Simulation summary

We ran r²SCAN on zinc(II) oxide [#186] (wurtzite structure, in shear on (11-22) along [-1-123], other stresses relaxed) and found that its length of the most stretched Zn–O bond at 0% shear strain is 1.973 angstrom, its length of the most stretched Zn–O bond at 1.4% shear strain is 1.973 angstrom, its length of the most stretched Zn–O bond at 3.5% shear strain is 1.973 angstrom, its length of the most stretched Zn–O bond at 7% shear strain is 1.975 angstrom, its length of the most stretched Zn–O bond at 10.5% shear strain is 1.977 angstrom and its length of the most stretched Zn–O bond at 14% shear strain is 1.981 angstrom.